Crystal; Space group; Method; Hyperbolic bandwidth [eV]; Average interband contribution to Im(ε) in the 800–2500 nm range
Fe2NiCu; Pmmm; DFT (r2SCAN); 0.00; 22
Pt2RhIn; I-4m2; DFT (r2SCAN); 0.00; 37